Computed values

Within r2SCAN+SOC, a tungsten-on-niobium substitution in HfNb$_{2}$C$_{3}$ (No. 164) (site fraction 1/8) is found to have an average DOS within approximately ±0.4 eV of the Fermi level of 0.297 states/eV per atom. Within DFT (LDA), a silver-on-copper substitution in CuSbF$_{6}$ (cuprous hexafluoroantimonate) (No. 163) (site fraction 1/6) is found to have an average DOS within approximately ±0.4 eV of the Fermi level of 0.547 states/eV per atom. MoWSe6 (Amm2) was studied in r2SCAN+rVV10, where its average DOS within approximately ±0.4 eV of the Fermi level equals 0.479 states/eV per atom, its modulus of rigidity (Hill average) equals 26.54 GPa, its E$_{VRH}$ equals 65.03 GPa, its MoSe$_{3}$–WSe$_{3}$ mixing energy (Cmcm endmembers as reference) equals 1.694 meV atom⁻¹ and its isotropic Poisson ratio (VRH) equals 0.225. Within r2SCAN+D3(BJ), a neutral S vacancy (site 8 of 8) in VMo2NbS8 (Cm) (24-atom cell) is found to have an average DOS within approximately ±0.4 eV of the Fermi level of 0.396 states/eV per atom. Within DFT-r2SCAN, Cu$_{3}$Pd$_{5}$Sn$_{3}$ (No. 8) is found to have an average DOS within approximately ±0.4 eV of the Fermi level of 0.341 states/eV per atom. Au$_{6}$Ag$_{15}$Zn$_{11}$Ni (No. 8) was studied in r2SCAN+rVV10, where its average DOS within approximately ±0.4 eV of the Fermi level equals 0.281 states/eV per atom. A cadmium-on-silver substitution in YRhAuAg (No. 47) (site fraction 1/8) was studied in HISS, where its average DOS within approximately ±0.4 eV of the Fermi level equals 0.250 states/eV per atom. Within DFT-PBEsol, KGaTe2 (C2/m) is found to have an average DOS within approximately ±0.4 eV of the Fermi level of 0.338 states/eV per atom. Hf$_{4}$Zr$_{2}$MnZn$_{5}$ (No. 8) was studied in r2SCAN+rVV10, where its average DOS within approximately ±0.4 eV of the Fermi level equals 0.458 states/eV per atom. CrTi2Ge2 (P4/mbm) was studied in DFT-PBEsol, where its average DOS within approximately ±0.4 eV of the Fermi level equals 0.603 states/eV per atom. A beryllium-on-silicon substitution in Ta$_{2}$Si (ditantalum silicide) (No. 140) (site fraction 1/8) was studied in DFT-r2SCAN, where its average DOS within approximately ±0.4 eV of the Fermi level equals 0.522 states/eV per atom. A gadolinium-on-yttrium substitution (next to 3 Si and 3 Te) in Y$_{8}$Si$_{3}$PTe$_{4}$ (No. 166) (site fraction 1/16) was studied in DFT-r2SCAN, where its average DOS within approximately ±0.4 eV of the Fermi level equals 0.202 states/eV per atom, its spin polarisation of the electronic states near the Fermi level equals 1.25 %, its total magnetic moment per cell equals 7.042 μB and its largest atomic spin magnetic moment equals 7.090 μB.